Calculated properties

DFT-r2SCAN run on HfTi2VCN3 in P4/mmm, no. 123 finished: incompressibility = 262 GPa
DFT-r2SCAN run on calcium monoaluminate (CaAl2O4) in P63mc, no. 186 finished: incompressibility = 48 GPa